DFT results

## VFePt2 [Pmmn]
DFT (r2SCAN) results
elastic constant C11: 378 GPa
elastic constant C12: 91.6 GPa
elastic constant C13: 151 GPa
elastic constant C22: 439 GPa
elastic constant C23: 105 GPa
elastic constant C33: 361 GPa

## C26H22CuN4O10 [P-1]
r2SCAN+rVV10 results
elastic constant C44: 6.8 GPa
elastic constant C55: 10.0 GPa
elastic constant C66: 6.2 GPa
elastic constant C14: 0.7 GPa
elastic constant C15: -5.6 GPa
elastic constant C16: -3.9 GPa